First-principles data

When migration of the silicon vacancy in hexagonal NbSi2 (path: the easiest that leads in all three directions) is calculated with r2SCAN on a learned potential's paths, the 3D migration barrier is 0.88 eV.
We ran DFT (r2SCAN) on orthorhombic barium iridium oxide Ba3IrO5 (011) [Immm] (terminated by a half-occupied layer of Ba over O, Ba and O) and found that its surface energy γ is 0.71 J/m^2.
We ran hybrid DFT (HSE06) on a (010) slab of orthorhombic MnFeO(BO3) [Pnma] (terminated by MnFeO(BO3) over MnFeO(BO3), from the bulk band edges) and found that its electron affinity (EA) is 3.39 eV.
We ran r2SCAN+rVV10 with HSE06 band edges on Mg on Y's site in Y2MgSe4 [Fd-3m] (remark: further charges may be stable) and found that its no. of unpaired electrons for defect charge 0 is 1 and its no. of unpaired electrons for defect charge -1 is 0.00.
We ran DD-RSH-CAM on Li on In's site in zinc-blende InAs [F-43m] (remark: further charges may be stable) and found that its (-1/0) charge transition level above the VBM is 0.02 eV, its (-1/0) charge transition level below the CBM is 0.45 eV, its (-2/-1) charge transition level above the VBM is 0.09 eV and its (-2/-1) charge transition level below the CBM is 0.38 eV.
When an indium-for-cadmium substitution in orthorhombic cadmium zinc selenide CdZnSe2 [Pmn2_1] is calculated with hybrid DFT (HSE06), the (0/+1) charge transition level above the VBM is 1.83 eV and the (0/+1) charge transition level below the CBM is 0.02 eV.
We ran r2SCAN with HSE06 band edges on a silicon monovacancy in monoclinic ZrSi2O6 [C2/c] (remark: further charges may be stable) and found that its no. of unpaired electrons for defect charge +3 is 1, its no. of unpaired electrons for defect charge +2 is 0.00, its no. of unpaired electrons for defect charge +1 is 1, its no. of unpaired electrons for defect charge 0 is 0.00, its no. of unpaired electrons for defect charge -2 is 0.00 and its no. of unpaired electrons for defect charge -4 is 0.00.
When rhombohedral GeP3 (10-11) [R-3m] (terminated by GeP over 2 P) is calculated with DFT (r2SCAN), the surface energy γ is 0.51 J/m^2.
When a zirconium-for-scandium substitution in monoclinic BiScO3 (site 4e at 0 0.25 0.25) is calculated with r2SCAN with HSE06 band edges, the no-phonon line energy for hole trapping by the defect in charge state 0 is 3.24 eV, the relaxation energy for hole capture in charge state 0 is 1.50 eV, the average phonon energy ⟨ħω⟩ for hole trapping at a defect of charge 0 is 31 meV, the classical activation energy for non-radiative capture of a hole by the defect with charge 0 is 0.51 eV, the luminescence band maximum for radiative capture of a hole by the defect with charge 0 is 1.74 eV and the full width at half maximum of the emission band at 300 K for hole capture at charge 0 is 0.69 eV.
We ran hybrid DFT (HSE06) on the copper-carbon pair (Cu_{i}–C_{Si}) in quartz (SiO2) [P3_221] (remark: the host may rearrange around C_Si–Cu_i(-1); C_Si–Cu_i can rearrange into a lower defect; the host may rearrange around Cu_i(-1)) and found that its binding energy Eb for (C_{Si}-Cu_{i})^{-1} from C_{Si}^{0} + Cu_{i}^{-1} (positive if bound) is 1.84 eV.
When orthorhombic titanium vanadium carbide Ti3VC3 (010) [Cmcm] (terminated by V over Ti2C3) is calculated with DFT (r2SCAN), the mean of the two principal surface stresses (tension positive) is 1.9 N/m.
When orthorhombic CaCN2 (100) [Pnma] (terminated by N over C, from the bulk band edges) is calculated with hybrid DFT (HSE06), the electron affinity (EA) is 0.65 eV.
We ran DFT (r2SCAN) on a dilute solid solution of tantalum in cubic intermetallic ScV2Al20 [Fd-3m] (remark: it replaces Al; with a chemical potential of 0.0 eV for the replaced atom) and found that its solution enthalpy referenced to the pure solute element is -1.35 eV.
We ran r2SCAN+U on trigonal magnesium zinc manganese fluoride MgZnMnF6 (10-10) [P-31c] (terminated by ZnF2 (out of MgZnF4) over MgF2 (out of MgZnF4) and Mn2F4, from the bulk band edges) and found that its electron affinity (EA) is 2.35 eV.
When the (001) surface of Sr2CuOsO6 [I4/m] (ending in CuOsO4 over O) is calculated with DFT (r2SCAN), the electron work function is 5.31 eV.
When monoclinic strontium nickel ruthenium oxide SrNiRuO6 (021) [C2] (terminated by O over O and Ni, from the bulk band edges) is calculated with hybrid DFT (HSE06), the electron affinity (EA) is 5.70 eV.